DFT results

Compound, Space group, Theory, Remark, Enthalpy of mixing ΔH_mix from the P21/m end members HfTe₃ and TiTe₃ [meV per atom]
HfTi₅Te₁₈, P1, HSE12s, doubtful: it includes the strain energy of another functional's geometry, 3.432